DFT results

Compound; Symmetry; Case; Functional; Remark; Result
Pb2Sn2MgCdTe6; C2; -; DFT-r2SCAN; -; near-Fermi-level density of states (DOS, window half-width ≈ 0.4 eV) 0.093 states/eV per atom
MnCo3; P63/mmc; -; DFT-r2SCAN; -; "theoretical density 8.302 g/cm3; mean nearest-neighbour (NN) spacing 2.486 Å; lattice constant a 4.990 Å; c 4.299 Å; shortest distance between cobalt and a neighbouring atom 2.484 Å"
Nb5Te2; I4/mmm; -; OFR2; doubtful: it includes the strain energy of another functional's geometry; ΔHf -0.26 eV atom⁻¹
BaCaPt; P4/nmm; -; DFT-r2SCAN; -; lowest zone-centre optic mode frequency (negative when imaginary) 36.03 cm^-1
PtGeF4; Pmn21; in the unit cell of NiGeF4; DFT-PBEsol; -; "mean nearest-neighbour (NN) spacing 1.976 Å; average distance from the Pt site to its 6 nearest neighbors 2.205 Å"
Cs2CoF5; P4/mmm; -; DFT-PBEsol; -; ΔHf -2.35 eV atom⁻¹
VPtAl; P63/mmc; in the unit cell of MnPtAl; DFT-r2SCAN; -; K0 163 GPa
GeCSi6; Cmm2; -; DFT-r2SCAN; -; "lattice constant a 3.683 Å; unit-cell parameter b 9.042 Å; c 9.012 Å; theoretical density 2.801 g/cm3; mean nearest-neighbour (NN) spacing 2.139 Å"